Simulation summary

Q: What does DFT (r2SCAN) give for Ba₂Pt₄Zn₃Ge (barium platinum zinc germanide) (P-4m2)?
A: The reflectance at a wavelength of 450 nm is 48 %, the reflectance at a wavelength of 550 nm is 53 %, the reflectance at a wavelength of 633 nm is 61 % and the reflectance at a wavelength of 650 nm is 61 %.

Task: estimate the DFT (r2SCAN) result for Mo2C (P-3m1).
Answer: reflectance at a wavelength of 450 nm 53 %, reflectance at a wavelength of 550 nm 58 %, reflectance at a wavelength of 633 nm 61 % and reflectance at a wavelength of 650 nm 60 %